Calculated properties

crystal, space group, theory, remark, net magnetization [Bohr magnetons per atom]
monoclinic Ce2YbHfO6, P2_1/c, r2SCAN+U, -, 0.20
monoclinic Tm(SeO3)Br, P2_1/m, r2SCAN, 4f moments left out, 0.00